Computed values

crystal, space group, system, experiment, functional, remark, result
Ti4NbAl11, P4mm, "neutral missing aluminum atom (site 4 of 7), 64-atom cell, from the pure elements", -, r2SCAN+D3(BJ)-ATM, -, E_form 2.67 eV
VPtSe4, C2/m, -, -, rVV10, -, enthalpy of formation -0.44 eV/atom
B1 YSb (001), -, 12.2 Å film, -, HSE12, -, density of states within about 0.2 eV of the Fermi energy 0.037 states/eV per atom
Ti2CoNi2Si4, P-3m1, "neutral missing nickel atom, 36-atom cell, from the pure elements", -, PBEsol, -, E_form 2.23 eV
Ta5W4Pt, P4/mmm, -, -, HSE06, -, calculated bandgap energy 0.00 eV
Cs2RhF4Cl2, I4/mmm, "(100) surface, 6.9 Å film", -, WC, -, magnetic moment per atom 0.11 μB/atom
SrMgSn (100), Pnma, 8.1 Å film, -, r2SCAN+rVV10, doubtful: it includes the strain energy of another functional's geometry, surface energy σ 1.10 J/m2
rock-salt MgSe, -, -, "electronic permittivity 5.95 (rock-salt), refractive index 2.44 (rock salt, at 589 nm)", PBEsol, -, mean clamped-ion dielectric constant 6.635; directionally averaged long-wavelength refractive index 2.576; optical birefringence (extraordinary minus ordinary) 0.000
Sc3Si (110), Pnma, 8.2 Å film, -, LDA (VWN), -, density of states within about 0.2 eV of the Fermi energy 1.481 states/eV per atom
Ta5GaB2, Fmmm, -, -, rMS-RPBEl, -, density of states within about 0.4 eV of the Fermi energy 0.457 states/eV per atom
LaFeGe2, P21/m, -, -, r2SCAN, -, density of states within about 0.4 eV of the Fermi energy 0.543 states/eV per atom
Ba3W2O9, R-3c, "aluminum at the tungsten position, 1 in 4", -, PBEsol+SOC, -, net spin magnetic moment per cell 2.998 Bohr magnetons; largest on-site spin moment 0.546 Bohr magnetons; maximum absolute local orbital moment 0.002 Bohr magnetons